[vdW-DF2] Sr3Nb4O12 (space group Im-3), Hf incorporated on the Nb sublattice, 1 of 8 replaced: substitution energy E_sub = -2.39 eV
[GGA-PBEsol] InGaAl4N2P4 (space group Cm) (remark: doubtful): average high-frequency dielectric constant = 8.826, isotropically averaged refractive index n(λ → ∞) = 2.971
[HISS+SOC] In2SeS (space group Pmn2_1): calculated minimum direct band gap = 2.615 eV
[r²SCAN] Cu2TeCl6, neutral Cu-on-Te antisite in a sheet, 36-atom cell: thickness d from the bottommost to the topmost atom = 3.115 Å, mean outward relaxation of the nearest neighbours around the defect = -0.191 Å, maximum change in position of a host atom = 0.320 Å
[GGA-PBEsol] TiTa3W2N6 (space group P3m1), neutral vacant N site (site 1 of 6), 48-site supercell: density of states within about 0.4 eV of the Fermi energy = 0.379 states/eV per atom, spin polarization P close to the Fermi level = -1.29 %, total magnetization of the cell = 0.384 μB, largest local magnetic moment (spin contribution) = 0.061 μB
[DD-r2SCANH] Li3PS4 (space group Pmn21): calculated max. energy gap near EF = 4.920 eV, calculated HOMO-LUMO gap = 4.920 eV
[DFT-LDA] NbGeAs (space group P4/nmm), (100) surface, 7.1 Å thick film (remark: doubtful: it includes the strain energy of another functional's geometry): E_surf = 1.86 J/m2
[rev-vdW-DF2] YPd2Sn, (110) surface slab, approx. thickness 7 Å, Ni instead of the outermost Pd: density of states within about 0.2 eV of the Fermi energy = 0.524 states/eV per atom
[r²SCAN] Rh2MoWO10 (space group Pmm2): density of states within about 0.4 eV of the Fermi energy = 0.279 states/eV per atom, spin polarization P close to the Fermi level = 16.02 %, largest local magnetic moment (spin contribution) = 0.318 μB
[DD-PBE0] Ba2NiF6 (space group P-3m1): net spin moment = 0.22 μB per atom
[EV93] Sc2RuBi (space group P4/mmm), (110) surface, 9.2 Å thick film: electron work function = 3.51 eV
[DFT-LDA] InAlPSb (space group Cm), neutral P vacancy (site 2 of 4), 32-atom cell, from the pure elements (remark: doubtful: it includes the strain energy of another functional's geometry): ΔEf = 3.22 eV
[HSE03] AlNb2C (space group Cm) (remark: doubtful: the average over energy may be far from the value at the Fermi level itself, and can even change the other way): density of states within about 0.4 eV of the Fermi energy = 0.303 states/eV per atom
[HSE] Hf3TaRu4 (space group P4/mmm): density of states within about 0.4 eV of the Fermi energy = 0.424 states/eV per atom
[DFT-LDA] UIr2Ge2 (space group P4/nmm), (100) surface, 4.1 Å thick film (remark: not the ground state; doubtful: the result may have an error that comes from the set-up or the analysis): largest local magnetic moment (spin contribution) = 1.147 μB
[DFT-LDA] TlCuZrSe3 (space group Cmcm), (110) surface, 11.0 Å thick film: calculated bandgap energy = 0.78 eV